Computed values

## triclinic Pb4TiO10 (lead titanium oxide) (P-1)
r²SCAN results
shear modulus: 64 GPa
Young's modulus: 168 GPa

## orthorhombic Mg2Pd3Au intermetallic (Cmmm)
r2SCAN+rVV10 results
density: 10.02 g/cm³
energy above competing phases: -1 meV/atom
cohesive energy: 4.06 eV/atom
states at Fermi level: 0.25 per eV per atom

## monoclinic LaNb2O6 (lanthanum niobium oxide) (C2/m)
r²SCAN results
shear modulus: 61 GPa
Young's modulus: 159 GPa

## orthorhombic Ta3GaSi (tantalum gallium silicide) (Cmmm), (001) slab, slab: large
r²SCAN results
adsorption energy of OH by r2SCAN: -2.281 eV

## tetragonal Ta8Sn intermetallic (I4/mmm)
GGA-PBEsol results
volume: 18.1 Å³ per atom

## tetragonal Si2BP (I-42d)
G0W0@r2SCAN results
theoretical least direct gap by G0W0 with spin-orbit coupling: 1.07 eV
theoretical excess of the least direct gap over the band gap by G0W0 with spin-orbit coupling: 0.00 eV

## monoclinic GaAl2Sb3 (gallium aluminum antimonide) (Cc), neutral aluminum monovacancy (V_Al)
r2SCAN+rVV10 results
change of the net moment by a vacancy: 0.00 μB

## Cu2HgSnS4 (I-42m), neutral Cu vacancy, Cu-rich
r²SCAN results
formation energy: 0.77 eV